Calculated properties

We ran r2SCAN-D4/SMD//B3LYP-D4 on aqueous-phase Si–Si bond scission by water (aided by NH₃) in the Si(SiH₃)₂F-SiH₃ cluster model of Si (3 additional explicit H₂O, etchant at 1 mol L⁻¹, associative reaction path) (remark: this method missed its lab check; in ωB97M-V/SMD it lies below a neighboring minimum, so is no barrier from that side) and found that its free energy of the H-transfer transition state TS3 relative to the isolated reactants at 25 °C is 33.8 kJ/mol.
When an O atom (bonded to 3 In and 1 Ga; 3.06 Å from the defect) at an O vacancy holding one H (charge +1; as H on metal; the missing O was bonded to 1 In and 2 Ga; nearest metals Ga at 1.6 Å, In at 2.2 Å, Ga at 2.8 Å, In at 3.4 Å and Ga at 3.6 Å) in amorphous InGaO_x (In/Ga = 1/1) is calculated with r2SCAN (remark: such values missed their lab check; a learned potential made the glass; includes a lasting rearrangement of the glass), the ¹⁷O quadrupolar coupling constant C_Q is 2.02 MHz and the asymmetry parameter η of the electric field gradient tensor is 0.40.
We ran r2SCAN+rVV10 on rescaled r2SCAN geometries on the V_Si–H complex in MoSi₂ (space group I4/mmm, No. 139) (remark: not checked against measurements) and found that its common logarithm of the vacancy content per matrix atom that puts half of the H in H–vacancy complexes at 100 °C is -23.4, its common logarithm of the vacancy content per matrix atom that puts half of the H in H–vacancy complexes at 400 °C is -13.2 and its common logarithm of the vacancy content per matrix atom that puts half of the H in H–vacancy complexes at 800 °C is -8.6.
When interstitial Cr in BiSbTe3 (space group P2/m) (an ordered alloy) is calculated with DD-RSH-CAM, the shortest Cr–Te bond length, q = +2 is 2.88 Å and the shortest Cr–Te bond length, q = +1 is 2.93 Å.
We ran RPBE on rescaled rev-vdW-DF2 geometries on interstitial H in the Pd(111) subsurface (H adlayer at 15.1 at./nm² (9 at./cell), most weakly held atom buried at its energetically preferred site no more than 2.15 Å down, rest of the layer still on the surface) (remark: the same calculation in rev-vdW-DF2 missed its lab check on pure metals) and found that its energy relative to adsorbed H is 0.30 eV.
We ran r2SCAN on a nearest-neighbor C_O–N_O pair in α-Al₂O₃ (charge +1, C1 symmetry, atom: the defect's N, with 1 C and 3 Al as neighbours) (remark: the ground state's spin is unsure) and found that its single-atom spring constant k_max along the stiffest direction with all other atoms clamped is 37.3 eV/Å², its on-site force constant along the intermediate principal axis (all other atoms fixed) is 21.2 eV/Å² and its self-force constant along the softest principal axis with the rest of the lattice frozen is 16.5 eV/Å².
When Sb_N in w-AlN (charge +3, spin 3/2, about C3v symmetry, nucleus: Al with 4 N at 1.84 to 1.96 Å and 1 Al at 2.55 Å, 4.62 Å from the atom with the most spin, mean of 3 alike) is calculated with r2SCAN on HSE06 geometries (remark: the ground state is unsure), the e²qQ/h of ²⁷Al is -10.0 MHz and the atomic spin population (Voronoi partitioning) is 0.012 electrons.
When Te on Si's site next to Te on Si's site in diamond cubic Si (space group Fd-3m) (in its lowest form at each charge) is calculated with HSE06, the relaxation volume for q = +1, EF at the VBM is 24.2 Å^3, the V_rel (q = +1, EF = CBM) is 21.3 Å^3, the ∂E^f/∂ε_biax, (001) plane, tensile ε > 0, q = +1, EF = VBM is -186 meV/%, the lowest slope of formation energy vs. tensile strain among defect orientations, uniaxial stress along [110], charge +1, Fermi level at the valence band maximum is -102 meV/% and the maximum strain derivative of the defect formation energy over orientations, uniaxial tension along [110], charge state +1, Fermi level at the VBM is -72 meV/%.